DFT results

compound & case & functional & remark & C_Q (e²qQ/h) of ¹¹⁵In [MHz] \\
\hline
amorphous ternary oxide containing indium and zinc in a mole ratio of 5 to 1 & In atom (bonded to 6 O at 2.05 to 2.33 Å), defect-free, quenched sample 7 & r2SCAN with semicore states & such values missed their lab check, which had only other elements; a learned potential made the glass; the sign means little, as η is near 1 & -173 \\
amorphous ternary oxide containing indium and zinc in a mole ratio of 2 to 1 & In atom (bonded to 5 O; to 6 O without the defect; 3.81 Å from the defect) at an O vacancy holding one H (charge +1; as H on metal; the missing O was bonded to 2 In and 2 Zn; nearest metals Zn at 1.8 Å, Zn at 2.0 Å, In at 2.1 Å, In at 3.0 Å and In at 3.7 Å) & HSE06 on r2SCAN geometries & such values missed their lab check, which had only other elements; a learned potential made the glass; includes a lasting rearrangement of the glass & -211 \\
amorphous In-Ga-Zn oxide (In:Ga:Zn = 3:1:1) & In atom (bonded to 6 O; 3.85 Å from the defect) at an O vacancy holding one H (charge -1; as H on metal; the missing O was bonded to 2 In and 2 Zn; nearest metals Zn at 1.8 Å, Zn at 1.9 Å, In at 2.1 Å, In at 2.6 Å and Zn at 3.7 Å) & LAK on r2SCAN geometries & such values missed their lab check, which had only other elements; a learned potential made the glass; it may ionize in a larger cell; metals trap two of the electrons, and in HSE06 such forms are almost never as stable as charge +1 & 125 \\